Calculated properties

When the aqueous cleavage of the Si-H bond of Si-H on the dimer of a nine-atom cage cut from Si(100) and capped with H (a cluster model of silicon) by F⁻ with NH4⁺ (3 further explicit waters, etchant at 1 mol/L, its parts already together, associative path) is calculated with ωB97M-V/C-PCM//B3LYP-D4 (remark: this method missed its lab check), the Gibbs energy change ΔG for forming the prereaction complex from the separated reactants at 25 °C is 38.4 kJ mol⁻¹, the activation free energy from the separated reactants to the first transition state (Si–F bond formation) at 25 °C is 68.5 kJ mol⁻¹, the free energy of the adduct intermediate relative to the isolated reactants at 25 °C is 56.8 kJ mol⁻¹, the ΔG‡ of TS2 (Si–H scission with H transfer, 25 °C) measured from the separated reactants is 121.4 kJ mol⁻¹ and the ΔGPC relative to isolated reactants (T = 25 °C) is -11.0 kJ mol⁻¹. We ran optB88-vdW on rev-vdW-DF2 geometries on an ordered monolayer of the phosphonic acid C4H11O3P (R-PO(OH)2 → RPO3H* + ½ H2, R = butyl) on bare Al(111) (4.84 molecules per nm², 1 per cell) (remark: not checked against measurements; a thicker slab binds a little more weakly) and found that its grafting energy per molecule from the vapour onto the ungrafted surface (favourable when negative) is -2.98 eV. We ran HSE06 ΔSCF on r2SCAN+rVV10 geometries on an F atom (in F2N; bonded to N; one of 2 alike) of reacted NF3 (split into F2N (on As) and F (on Ga and In)) on clean In₀.₅Ga₀.₅As(110) slab (adsorbate coverage of 0.69 per nm²) (remark: its lab check passed, but had no case like this; the alloy is an ordered stand-in; other products may be lower; less sure, as electrons probably drifted into a level that the hole pulls down) and found that its F 1s binding energy (referenced to the vacuum level of the adsorbate-free surface, calibrated to one measured line) is 690.46 eV. We ran HSE06 on r2SCAN geometries on Ni_i at the core of the undissociated screw dislocation in Si [Fd-3m] (Burgers vector 1/2⟨110⟩, line along ⟨110⟩, core structure: glide set, reconstructed with a double period, one defect per 15.4 Å of line) (remark: the same calculation in r2SCAN missed its lab check) and found that its defect–dislocation interaction energy at defect charge q = 0, with attraction counted as positive is 0.62 eV. When a C dangling bond (backed by three Si) with added F near the interface of SiO2 on the polar faces of 4H-SiC (model 2) (1.0 Å into the 4H-SiC from interface 2, the C face, (000-1), of 4H-SiC against SiO2) is calculated with r²SCAN (remark: one site in one model; shallow levels aren't counted; a lower structure may be missing), the q (stable for all EF in the 4H-SiC gap) is 0.00 e. When Sn on Ge's site next to interstitial Li in diamond-cubic Ge [Fd-3m] (at the measured lattice, charge +1, C2v symmetry, local vibrational mode: the 3rd highest of 3) is calculated with r²SCAN, the harmonic isotope shift for ⁷Li → ⁶Li substitution at the defect Li site is 23.1 cm⁻¹. When a 5-layer stack of InSe in AbbA BccB AbbA CaaC AbbA stacking (site letters run upward through the stack, cations lowercase and anions uppercase) is calculated with optB86b-vdW (remark: not checked against measurements; sensitive to the choice of valence shells), the van der Waals gap between the facing atomic planes of layers 1 and 2 from the bottom is 3.012 Å, the van der Waals gap between the facing atomic planes of layers 2 and 3 from the bottom is 3.010 Å, the van der Waals gap between the facing atomic planes of layers 3 and 4 from the bottom is 3.011 Å and the van der Waals gap between the facing atomic planes of layers 4 and 5 from the bottom is 3.013 Å. When the Ge-C pair (Ge_C–Cᵢ) in cubic diamond (C) (charge +1, spin 1/2, about C1 symmetry, nucleus: C with 3 C at 1.52 Å and 1 Ge at 1.81 Å, 4.12 Å from the atom with the most spin) is calculated with HSE06, the principal ¹³C hyperfine coupling constant of smallest magnitude is 13.0 MHz, the A(¹³C) principal value (second largest in magnitude) is 13.1 MHz, the largest-magnitude principal component of the carbon-13 HFC tensor is 23.2 MHz and the core-polarization contribution to the ¹³C isotropic hyperfine coupling constant is -3.52 MHz. We ran r2SCAN+rVV10 on the reaction O(surface) + 2 HBr(g) → 2 Br(surface) + H2O(g) on Br-substituted rutile SnO₂(110) (initially bare, 3.1 O/nm² replaced, 2 Br per O) (surface unit cell of 1.29 nm²) (remark: not checked against measurements; sensitive to the slab's thickness) and found that its average ΔE of reaction over the coverage range from zero to the present coverage is -2.22 eV and its coverage-averaged reaction energy, 2.3 nm⁻² → this coverage is -1.42 eV. We ran LAK on r2SCAN geometries on an In atom (bonded to 5 O; to 6 O without the defect; 2.30 Å from the defect) at an O vacancy (charge 0; the missing O was bonded to 2 In and 2 Zn; nearest metals In at 1.6 Å, Zn at 1.8 Å, In at 2.3 Å, Zn at 2.5 Å and Zn at 3.4 Å) in amorphous In-Ga-Zn-O (In:Ga:Zn = 2:1:3) (remark: such values missed their lab check, which had only other elements; a learned potential made the glass; the sign means little, as η is near 1) and found that its ¹¹⁵In quadrupolar coupling constant C_Q is 170 MHz. We ran RPBE//rev-vdW-DF2 on the reaction Ir(C2H4)2(Cp)* → Ir(C2H4)(Cp)* + C2H4* on Ir(111) precovered with 1.2 (Cp) per nm² (1.61 nm² surface supercell) (remark: no saddle was found on the path; it binds differently on the clean surface; the clean surface's value is doubtful) and found that its shift in the gas-referenced energy maximum of the proposed path relative to the clean surface is 0.44 eV. We ran optB88-vdW on rev-vdW-DF2 geometries on an ordered monolayer of the silanetriol C7H10O3Si (O-H* + R-Si(OH)3 → O-Si(OH)2R* + H2O, R = benzyl) on 4H-SiC(0001), with one OH on each top Si atom (packing density 3.49 molecules/nm², 2 per supercell) (remark: this kind of calculation missed its lab check; on the hexagonally stacked one of this polytype's two terraces; such changes were mostly too negative; the silanes aren't cross-linked; the uncoated slab has two close forms, which differ in work function) and found that its work function change upon coating (vacuum level shift, no band bending) is 0.65 eV. We ran r2SCAN ΔSCF on r2SCAN+rVV10 geometries on a C atom (in C13H17O4Zr; bonded to 3 C and Zr) of the adsorbed product of the step O-Zr(MeCp)2(OMe)* + O3 → O-Zr(MeCp)(OMe)(MeCpO3)* (earlier: Zr(MeCp)2Me(OMe) binds at O-H and loses Me as CH4) on hydroxylated α-cristobalite SiO₂(101) (single silanols, 4.9 OH/nm²) (adsorbate coverage of 0.61 per nm²) (remark: its lab check passed, but had no case like this; the product may have lower forms) and found that its C 1s binding energy (referenced to the vacuum level of the adsorbate-free surface, calibrated to one measured line) is 290.84 eV. We ran r2SCAN+rVV10 on the band of the symmetric C-O stretch of O bonded to C and Hf (mixed with the C-C stretch of C bonded to C and two O; one mode per cell) at the reacting site after the step OH* + CF3COOH → O2CCF3* + H2O on hydroxyl-terminated monoclinic HfO₂(-111) with 2.3 terminal and 2.3 bridged OH per nm² (1.3 nm² supercell) (remark: the product may have lower forms) and found that its mean bond distance of the stretching bonds is 1.259 Å, its axial component of the bond's Cartesian interatomic force constant is 45.4 eV/Å² and its weight of the assigned motion in the band is 58 %. When gaseous CoMe(CO)3 (name: tricarbonyl(methyl)cobalt) is calculated with CCSD(T)//ωB97X-D3(BJ) (remark: not checked against measurements; a ground state's spin is unsure), the vertical electron affinity is 0.75 eV. We ran r2SCAN-D4/SMD//B3LYP-D4 with no outer waters on the aqueous conversion of [NbO(C2H3O2)(C2H4O2)(OH)2(H2O)] (distorted octahedral, singlet, ligand bound by 2 carboxyl O, protonated at carboxyl O) to [NbO(C2H3O2)(C2H4O2)(OH)2] (octahedral, singlet, ligand bound by 3 carboxyl O, protonated at carboxyl O) (balanced by liquid water; ligand, in any protonation state: acetate) (remark: not checked against measurements) and found that its ΔG⦵ at 25 °C is 8.8 kJ mol⁻¹. We ran PBE0-D3(BJ) on r2SCAN+rVV10 geometries on one Kr atom in amorphous La2Si2O7 (at one cell's lowest site, centred 1.35 Å from the nearest atom of the undisturbed glass, closest contact Kr to O 3.02 Å) (remark: not checked against measurements; a learned potential made the glass; bonds of the glass change; counted from a lower form of the glass) and found that its dissolution energy (referenced to the free gas, negative if favorable) is 0.40 eV. When the band of the bend of NH bonded to two Si (the highest in wavenumber of 3 such; one mode per cell) at the reacting site before the step N-HfCl3* + NH3 → N-HfCl2(NH2)* + HCl (earlier: HfCl4 binds at N-H and loses Cl as HCl) on β-Si₃N₄(0001) with NH₂ and NH coverages of 6.0 and 6.0 nm⁻² (1.5 nm² supercell) is calculated with PBEsol (remark: not checked against measurements; rough, from few k-points), the infrared intensity per cell, sum of the two in-plane polarizations is 140 km/mol. We ran ωB97M-V//ωB97X-D3(BJ) on the gas-phase protolysis ScCp3 + N2H4 → Sc(NH2NH)Cp2 + CpH (remark: this method missed its lab check on activation energies) and found that its TS enthalpy at 298 K relative to separated reactants (singlet pathway, step 2 of 2) is 4.8 kJ mol⁻¹. When gaseous GeH2(SiH3) (name: dihydrido(silyl)germanium) is calculated with binary-encounter-Bethe (BEB) theory on G0W0 levels//ωB97X-D3(BJ) (remark: not checked against measurements), the electron energy at the ionization cross section maximum is 55 eV. We ran ωB97X-D3(BJ) on the reactant complex of the gas-phase protolysis W(NH2)3Cl3 + NH3 → W(NH2)4Cl2 + HCl (singlet) and found that its hydrogen–chlorine distance for the bond that the reaction forms is 2.39 Å and its Mayer bond order of the new H–Cl bond made by the reaction is 0.03. We ran r²SCAN on an O atom (bonded to 2 In, 1 Ga and 1 Zn; 3.73 Å from the defect) at interstitial H (charge -1; as a hydroxyl; nearest metals Zn at 2.6 Å, Zn at 2.7 Å, In at 2.7 Å, Ga at 3.0 Å and Zn at 3.2 Å) in amorphous In-Ga-Zn-O (In:Ga:Zn = 2:1:2) (remark: such values missed their lab check; a learned potential made the glass; it may ionize in a larger cell; metals trap two of the electrons, and in HSE06 such forms are almost never as stable as charge +1; includes a lasting rearrangement of the glass) and found that its ¹⁷O QCC (C_Q) is -1.86 MHz and its ηQ is 0.54. When a perfect crystal of fcc Cu ((22-1) planes pulled apart along their normal at 0 K, in-plane lattice constrained, no shear, smallest repeat cell with slip ruled out, positive for tension) is calculated with r²SCAN, the normal stress at 30% strain is 22.4 GPa and the normal stress at 33% strain is 21.5 GPa. We ran r²SCAN on an In atom (bonded to 6 O at 2.14 to 2.23 Å) in amorphous In-Ga-Zn-O (In:Ga:Zn = 2:3:1) (quenched, defect-free, sample ID 6) (remark: such values missed their lab check, which had only other elements; a learned potential made the glass) and found that its ¹¹⁵In quadrupolar coupling constant C_Q is -156 MHz and its ηQ is 0.38. We ran r2SCAN on r2SCAN+rVV10 geometries on a Ga atom (in C4H10Ga; bonded to 2 C, and to 2 As of the surface) of reacted GaEt3 (split into C4H10Ga (on As) and C2H5 (on Ga)) on clean GaAs(110) slab (adsorbate coverage of 0.74 per nm²) (remark: other products may be lower) and found that its Bader effective charge of gallium in the ground state is 1.07 e, its net Bader charge of the core-ionized gallium atom, core-hole charge included is 1.12 e and its Bader electron gain ΔN of the adsorbate in response to core ionization (overestimates the transferred charge) is 0.59. We ran LC-ωPBE-D3(BJ)/SMD//B3LYP-D4 on the wet-etch step in which HF and H₃O⁺ in water jointly break the In-N bond of the InN cluster model In(OH)F(H₂O)-NHIn(OH)₂(H₂O) (with 3 extra waters treated explicitly, 1 mol L⁻¹ preassembled etchant, metal first coordinates the incoming group) (remark: this method missed its lab check; includes the metal's uptake of water; the metal may hold too few waters; forms with a further bridge, which can be much lower, were left out) and found that its Gibbs energy change ΔG for forming the prereaction complex from the separated reactants at 25 °C is -107.1 kJ mol⁻¹, its Gibbs energy of the second transition state relative to the separated reactants (In-O forms, In-N breaks and H transfer, 25 °C) is -33.9 kJ/mol and its ΔGPC relative to isolated reactants (T = 25 °C) is -142.4 kJ mol⁻¹. We ran HSE06-D3(BJ)//r2SCAN+rVV10 on the reaction Hf* + TMEDA(g) → Hf(TMEDA)* (TMEDA = tetramethylethylenediamine) at a top Hf atom (originally bonded to 6 F) on HfOF₂ in amorphous form (surface unit cell of 1.39 nm²) (remark: not checked against measurements; one site of one small amorphous model) and found that its reaction energy ΔE for taking up the ligand is -2.01 eV. We ran TASK on r2SCAN geometries on In_Ga-doped α-Ga₂O₃ (R-3c) at 6.25% Ga-site occupancy (2.6×10^21 cm^-3) (non-SOC calculation, ordered array of neutral impurities, host at its undoped r2SCAN lattice constants) (remark: not checked against measurements) and found that its doping-induced shift of the lowest sublevel of the split valence band edge is -0.197 eV, its VBM spectral weight (lowest split component) is 7 %, its energy shift upon doping of the second-lowest component of the split valence band maximum is 0.021 eV and its spectral weight carried by the second-lowest component of the split valence band maximum is 83 %. When interstitial Cl (Clᵢ) diffusion in TiB₂ [P6/mmm] (at the energy maximum along the (001) in-plane migration path, 4 B and 2 Ti around Cl) is calculated with r²SCAN, the QTAIM atomic charge q(Cl) is -1.11 e and the volume of the Cl atom's Bader basin is 12.4 Å^3. When an O atom (bonded to 1 In and 2 Zn at 1.90 to 2.13 Å) in amorphous In-Zn oxide (In:Zn = 1:1) (defect-free, quenched sample 6) is calculated with r²SCAN (remark: such values missed their lab check; a learned potential made the glass), the ¹⁷O QCC (C_Q) is 1.95 MHz and the ηQ is 0.48. We ran RPBE on an individual H atom on the (100) surface of Fe and found that its dTS(ad–Fe), shortest, lowest-barrier hop is 1.74 Å, its adatom height at the transition state of the easiest hop, relative to the clean surface's outermost atom is 0.95 Å, its net atomic charge from Bader analysis at the saddle of the easiest hop is -0.41 e and its Hirshfeld spin moment (absolute value) of the diffusing adatom at the top of the lowest hopping barrier is 0.01 Bohr magnetons. When the B-N pair (B_Mg–N_O) in periclase (MgO) (charge -1, spin 1/2, about Cs symmetry, nucleus: N with 1 B at 1.42 Å and 5 Mg at 2.09 to 2.21 Å, part of the defect, 1.42 Å from the atom with the most spin) is calculated with HSE06 (remark: this charge is never the stable one), the isotropic ¹⁴N hfcc is 23.1 MHz, the axial part b of the ¹⁴N hyperfine interaction (A∥ = a_iso + 2b) is 3.18 MHz, the e²Qq/h (¹⁴N) is -1.01 MHz, the quadrupolar asymmetry parameter ηQ is 0.08, the spin density integrated over the atom's Voronoi cell is 0.046 electrons and the integrated s spin density inside the atomic PAW sphere is 0.007 electrons.